Compound  Space group  Case  Functional  Result
CuHf5Mn4  P4/mmm  -  PBEsol  length of lattice vector a 3.131 Å; c-axis lattice parameter 15.79 Å; mass density 12.61 g/cm³; mean nearest-neighbour distance 2.697 Å; shortest Mn–neighbor distance in the first coordination shell 2.657 Å; d_max from Mn to its first coordination shell 2.727 Å
Ba2HfO4  I4/mmm  +0.5% biaxial strain in the (110) plane  PBEsol  length of lattice vector a 4.138 Å; c-axis lattice parameter 13.40 Å; mass density 7.484 g/cm³; mean nearest-neighbour distance 2.237 Å; shortest O–neighbor distance in the first coordination shell 2.069 Å; d_max from O to its first coordination shell 2.096 Å
SeSn6Te  Pmm2  (010) in-plane biaxial strain of +1.6%  PBEsol  length of lattice vector a 4.392 Å; cell length b 5.999 Å; c-axis lattice parameter 17.28 Å; mass density 6.702 g/cm³; mean nearest-neighbour distance 2.976 Å; shortest Sn–neighbor distance in the first coordination shell 2.873 Å
AlGa3S2Se2  P3m1  under uniaxial strain of +1.2% in the [1-100] direction  HSE06+D3  length of lattice vector a 3.696 Å; c-axis lattice parameter 16.19 Å; mass density 4.003 g/cm³; mean nearest-neighbour distance 2.390 Å; shortest Al–neighbor distance in the first coordination shell 2.333 Å; d_max from Al to its first coordination shell 2.497 Å